Computed values

When the Cr interstitial (Cr_i) in ordered Hf0.5Zr0.5O2 (P-1) (ordered alloy) is calculated with r2SCAN, the Q_Bader(Cr), q = +5 is 2.08 e, the Q_Bader(Cr), q = +4 is 1.93 e, the Q_Bader(Cr), q = +3 is 1.74 e, the Q_Bader(Cr), q = +2 is 1.38 e, the Q_Bader(Cr), q = +1 is 1.11 e and the Q_Bader(Cr), q = -3 is 0.27 e.